aluminum oxide in R$\bar{3}$c, corundum prototype, stretched to equal strain along both in-plane axes of (10$\bar{1}$0), perpendicular strain optimized by DFT (r2SCAN) -> minimum acoustic tensor eigenvalue ρv² under 6% biaxial strain 47.0 GPa, minimum acoustic tensor eigenvalue ρv² under 8% biaxial strain 3.0 GPa